{"compound": "potassium osmium oxide (KOs2O6)", "space_group": "Fd-3m, cubic", "method": "r2SCAN+D4", "longitudinal sound velocity [km s⁻¹]": 5.92, "transverse speed of sound [km s⁻¹]": 3.48, "θ_D [K]": 473, "expt.": "Debye temperature = 280 K (β-pyrochlore)"}